Simulation summary

Crystal, Case, Method, Remark, Transition-state energy relative to the separated reactants [eV], Activation barrier from the adsorbed state [eV], Reaction energy from the separated reactants to the adsorbed products [eV], "Overall reaction energy, separated reactants to separated products [eV]"
amorphous SiO2 film surface with an areal OH density of 4.1/nm², "reaction O-H* + Ru(EtCp)2 → O-Ru(EtCp)* + EtCpH (Ru(EtCp)2 = bis(ethylcyclopentadienyl)ruthenium) at a full inhibitor layer of dichlorodimethylsilane (bound by SiMe2Cl2 + H* → SiC2H6Cl* + HCl; 2.8 per nm²), 1.45 nm² cell", ωB97M-V//r²SCAN+rVV10, not checked against measurements; one patch of a glass that a learned potential made; the slab has a lower form, 1.69, 2.43, 1.31, 2.08